Simulation summary

Task: estimate the PBE0-D3(BJ) result for gaseous [LiCl]2.
Answer: distance from the central Li to the ligand Cl atom 2.192 angstrom, q(Li) of the central atom, IAO 0.83 e, QTAIM charge on the central Li 0.90 e and d(M···M), M = central atom 2.562 angstrom